DFT results

Q: What does r2SCAN+rVV10 give for SiF4 adsorbed on α-quartz SiO2(0001) with 9.7 × 10¹⁴ geminal silanols per cm² (undissociated, 0.70 molecules/nm²)?
A: The shortest nonbonded distance from adsorbate Si to surface O is 3.00 Å and the largest change in Si-F bond length on adsorption is 0.009 Å.